Q: What does HSE give for CoLi₂N in P6/mmm, #191?
A: The computed direct band gap is 0.67 eV.